Calculated properties

crystal, symmetry, case, method, result
ordered AgI0.25Cl0.75, Pm-3m, -, r2SCAN meta-GGA, average volume per atom 23.3 Å³/atom
Hf2 Li1 N1 Zr1, P4/mmm, -, GGA-PBEsol, enthalpy of formation -0.61 eV/atom
Fe2Co, P-3m1, -1.5% biaxial strain in the (0001) plane, r2SCAN meta-GGA, net magnetization 2.39 Bohr magnetons per atom
ordered RbTa0.5Nb0.5O3, R3m, -, GGA-PBEsol, density 6.780 g cm⁻³; avg. NN distance r_NN 2.099 Å; a-axis lattice constant 5.718 Å; lattice parameter c 14.03 Å; average Rb-site bond length (12 nearest neighbors) 2.862 Å